## PdSe (Fm-3m)
WC results
bulk modulus: 128 GPa